With DFT-r2SCAN, we obtain for Ca3Mn2O5 [#71] a crystal density of 4.158 g/cm³, a mean nearest-neighbour (NN) spacing of 2.054 Å, a length of lattice vector a of 3.289 Å, a b-axis lattice constant of 3.808 Å, a c-axis lattice parameter of 19.77 Å and an average distance from Mn to its 4 nearest neighbors of 1.917 Å.
Calculations on Sr2Sc2O5 [#12] with DFT-r2SCAN yield a crystal density of 4.549 g/cm³, a mean nearest-neighbour (NN) spacing of 2.169 Å, a length of lattice vector a of 11.52 Å, a b-axis lattice constant of 4.056 Å, a c-axis lattice parameter of 6.541 Å and a lattice angle β of the conventional cell of 124.5 °.
With DFT-r2SCAN, we obtain for phi-AgIn2 a crystal density of 8.323 g/cm³ and a mean nearest-neighbour (NN) spacing of 2.930 Å.
Calculations on PbCdSn2Se4 [#12] with DFT-r2SCAN yield a crystal density of 6.715 g/cm³, a mean nearest-neighbour (NN) spacing of 2.879 Å, a length of lattice vector a of 13.95 Å, a b-axis lattice constant of 4.248 Å, a c-axis lattice parameter of 7.412 Å and a lattice angle β of the conventional cell of 100.5 °.
Calculations on Cu2SiSeTe2 [#36] with DFT-r2SCAN yield a crystal density of 5.608 g/cm³, a mean nearest-neighbour (NN) spacing of 2.431 Å, a length of lattice vector a of 12.33 Å, a b-axis lattice constant of 7.023 Å, a c-axis lattice parameter of 6.695 Å and an average of the 4 shortest interatomic distances from the Si site of 2.459 Å.
Calculations on AlSb [P42/mnm] with DFT-r2SCAN yield a crystal density of 3.987 g/cm³, a mean nearest-neighbour (NN) spacing of 2.660 Å, a length of lattice vector a of 7.521 Å, a c-axis lattice parameter of 4.381 Å and an average of the 4 shortest interatomic distances from the Al site of 2.678 Å. When AlSb (F-43m) is measured, the density is 4.26 g/cm³ (300 K).
With DFT-PBEsol, we obtain for Pd5Cu [#123] a crystal density of 11.74 g/cm³, a mean nearest-neighbour (NN) spacing of 2.665 Å, a length of lattice vector a of 2.732 Å, a c-axis lattice parameter of 11.28 Å and an average of the 12 shortest interatomic distances from the Cu site of 2.642 Å.
Calculations on W4C3 [#65] with DFT-r2SCAN yield a crystal density of 16.29 g/cm³, a mean nearest-neighbour (NN) spacing of 2.154 Å, a length of lattice vector a of 6.054 Å, a b-axis lattice constant of 8.640 Å, a c-axis lattice parameter of 3.007 Å and an average distance from the W site to its first coordination shell of 2.181 Å.
With DFT-HSE06, we obtain for Cd4PbS4Se [#160] a crystal density of 5.128 g/cm³, a mean nearest-neighbour (NN) spacing of 2.594 Å, a length of lattice vector a of 4.232 Å, a c-axis lattice parameter of 54.12 Å and an average of the 4 shortest interatomic distances from the Pb site of 2.841 Å.
With DFT-PBEsol, we obtain for CaF2 [#136] a crystal density of 2.744 g/cm³, a mean nearest-neighbour (NN) spacing of 2.244 Å, a length of lattice vector a of 5.159 Å, a c-axis lattice parameter of 3.550 Å and an average of the 6 shortest interatomic distances from the Ca site of 2.257 Å. As measured, CaF2 (CaF2 type, Fm-3m) has a density of 3.18 g/cm³.
Calculations on CsKPdH2 [#160] with DFT-HSE06 yield a crystal density of 3.115 g/cm³, a mean nearest-neighbour (NN) spacing of 2.161 Å, a length of lattice vector a of 5.323 Å, a c-axis lattice parameter of 18.28 Å and an average of the 7 shortest interatomic distances from the K site of 3.198 Å.
With DFT-r2SCAN, we obtain for Mg4Pd6SbAs [#12] a crystal density of 8.020 g/cm³, a mean nearest-neighbour (NN) spacing of 2.716 Å, a length of lattice vector a of 13.45 Å, a b-axis lattice constant of 4.510 Å, a c-axis lattice parameter of 7.812 Å and a lattice angle β of the conventional cell of 125.4 °.
With DFT-r2SCAN, we obtain for Mg2HgZn3O6 [P3m1] a crystal density of 5.957 g/cm³, a mean nearest-neighbour (NN) spacing of 1.980 Å, a length of lattice vector a of 3.258 Å, a c-axis lattice parameter of 16.41 Å and an average of the 4 shortest interatomic distances from the O site of 2.022 Å.
With DFT-r2SCAN, we obtain for Be2Zn3S4Se [#119] a crystal density of 3.884 g/cm³, a mean nearest-neighbour (NN) spacing of 2.247 Å, a length of lattice vector a of 3.692 Å, a c-axis lattice parameter of 26.43 Å and an average of the 4 shortest interatomic distances from the Be site of 2.205 Å.
With DFT-r2SCAN, we obtain for Zr2TaSi6 [#21] a crystal density of 6.219 g/cm³, a mean nearest-neighbour (NN) spacing of 2.629 Å, a length of lattice vector a of 4.896 Å, a b-axis lattice constant of 8.557 Å, a c-axis lattice parameter of 6.781 Å and an average of the 10 shortest interatomic distances from the Ta site of 2.766 Å.
Calculations on KLiHgS2 [#119] with DFT-HSE06 yield a crystal density of 4.370 g/cm³, a mean nearest-neighbour (NN) spacing of 2.752 Å, a length of lattice vector a of 4.161 Å, a c-axis lattice parameter of 13.64 Å and an average of the 4 shortest interatomic distances from the Hg site of 2.562 Å.